SOGGA run on Ge1 Ir1 (100) (Pnma, #62), 8.3 Å film (remark: doubtful: it includes the strain energy of another functional's geometry) finished: γ_surf = 2.50 J/m^2
DFT (r2SCAN) run on Cd1 O8 Sn2 Zn3 (R-3m, #166) finished: a = 6.215 Å, c-axis lattice parameter = 15.21 Å
DFT (PBEsol) run on Al2 B2 Fe3 (Cmmm, #65) finished: density of electronic states g(E) within roughly 0.2 eV on either side of the Fermi level = 0.613 states/eV per atom, degree of spin polarisation around E_F = 12.40 %, G_VRH = 128.9 GPa, modulus of elasticity (Hill average) = 319.4 GPa, highest spin magnetic moment among all atomic sites = 1.009 Bohr magnetons, Hill-averaged Poisson ratio = 0.239
PET-OMat-S+D3(BJ) (machine-learned potential) run on AcHBrI (R3m), S substituting for Br, 1 in 7 finished: substitution energy E_sub = 1.34 eV
optPBE-vdW run on In2AlNAs2 (I-4m2), (100) surface, 5.9 Å film (remark: doubtful: the gap is so narrow that the bands may be crossed or inverted) finished: theoretical VBM–CBM gap = 0.03 eV
hybrid DFT (HSE06) run on Ti5Pt3 (Cmmm), Pd substituting for Pt (next to 4 Pt and 8 Ti), 1 in 12 finished: substitution energy E_sub = 0.83 eV
HISS run on Co6 Ge4 Hf1 (P-6m2, #187) finished: theoretical VBM–CBM gap = 0.00 eV
hybrid DFT (HSE06) run on Cd3 Cu6 Ga2 Mg1 (P3m1, #156) (remark: doubtful: it includes the strain energy of another functional's geometry) finished: ΔE_f = -0.15 eV per atom
hybrid DFT (HSE06) run on In5NAs3Sb (R3m), Si substituting for Sb, 1 in 4 (remark: doubtful) finished: density of electronic states g(E) within roughly 0.4 eV on either side of the Fermi level = 0.092 states/eV per atom
DFT (r2SCAN) run on Co1 O6 Se1 Sr1 (P312, #149), neutral interstitial Li atom, 27-atom cell, from the pure elements (remark: doubtful: the reference from which the result counts may be unsound) finished: formation enthalpy = -3.78 eV
DFT (r2SCAN) run on AgCu5 (P4/mmm), (110) surface, 7.5 Å film finished: mean nearest-neighbor separation = 2.477 Å, slab thickness d between the centres of the outermost atoms = 6.128 Å, shortest interatomic distance d_min = 2.419 Å
DFT (r2SCAN) run on Au2 O1 Rb4 (P-1, #2), K substitutional on Rb (16-fold site), 1 in 20 finished: a = 4.383 Å, b lattice parameter = 6.787 Å, c-axis lattice parameter = 8.697 Å, mean dopant–nearest-neighbour distance = 2.574 Å, relative change in volume per atom = -0.595 %
hybrid DFT (HSE06) run on As4 Mg1 Ni6 (P-6m2, #187) finished: density of electronic states g(E) within roughly 0.4 eV on either side of the Fermi level = 0.353 states/eV per atom
DFT (r2SCAN) run on Ca3PdCu (P21/m), (010) surface, 6.3 Å film finished: work function = 2.69 eV
hybrid DFT (HSE06) run on Ni1 Rh1 Ta1 Zn1 (100) (I-4m2, #119), 5.8 Å film (remark: doubtful: it includes the strain energy of another functional's geometry) finished: γ_surf = 2.43 J/m^2
HSE03 run on CrMo3C2N2 (P3m1) finished: theoretical VBM–CBM gap = 0.00 eV
DFT (PBEsol) run on Ga1 Ni2 P1 (001) (P2_1/c, #14), 7.8 Å film finished: work function = 4.66 eV
DFT (PBEsol) run on As2 Cu1 Lu1 (100) (P4/nmm, #129), 7.6 Å film finished: γ_surf = 1.33 J/m^2
HISS run on La2 Ni2 O5 (C2/c, #15) finished: highest spin magnetic moment among all atomic sites = 1.736 Bohr magnetons
DFT (PBEsol) run on Ga2 In3 Se2 Te3 (100) (I4/mmm, #139), 8.3 Å film finished: work function = 4.69 eV
hybrid DFT (HSE06) run on Al2 As3 In4 P3 (P3m1, #156), Si substitutional on Al (site 1 of 2), 1 in 8 (remark: doubtful: it includes the strain energy of another functional's geometry) finished: substitution energy E_sub = 2.12 eV
PET-OMat-S (machine-learned potential) run on TaNbInC (P-6m2) finished: cell volume per atom = 16.0 Å^3/atom
hybrid DFT (HSE06) run on CaSi2O5 (P-1), Ga substituting for Si (site 5 of 5), 1 in 8 finished: theoretical largest energy gap near the Fermi level = 4.213 eV, theoretical gap between the highest occupied and lowest unoccupied levels = 1.863 eV, net spin magnetisation per cell = 1 Bohr magnetons, highest spin magnetic moment among all atomic sites = 0.611 Bohr magnetons
DFT (r2SCAN) run on rock salt InAs (Fm-3m, #225), W substitutional on In, 1 in 16 finished: a = 5.682 Å, average distance from the impurity site to the 6 nearest atoms = 2.590 Å, relative change in volume per atom = -0.126 %